V₃O₄F₂ in Pmn2₁; r2SCAN+U; magnetic moment: 0.56 μB per atom
Sr2CuO2(CO3) in I4/m; r²SCAN; magnetic moment: 0.00 μB per atom
FeP₃O₉ in Cc; r2SCAN+U; magnetic moment: 0.00 μB per atom
Ba2La2NiTe2O12 in R-3; r2SCAN+U; magnetic moment: 0.00 μB per atom
Ba7Nb(BO3)6 in R-3; r²SCAN; magnetic moment: 0.03 μB per atom
GdNbO4 in P2/c; r²SCAN; magnetic moment: 0.00 μB per atom
Y₂AlVO₆ in P2₁/c; r2SCAN+U; magnetic moment: 0.00 μB per atom
CrSbO₅ in C2/c; r2SCAN+U; magnetic moment: 0.00 μB per atom
MgCoCr₄O₈ in I-4m2; r2SCAN+U; magnetic moment: 0.00 μB per atom
Ru2CrGe in Fm-3m; r²SCAN; magnetic moment: 0.00 μB per atom
zinc blende MnS; r²SCAN; magnetic moment: 0.00 μB per atom
Rb₂NaNiF₆ in I4/mmm; r2SCAN+U; magnetic moment: 0.10 μB per atom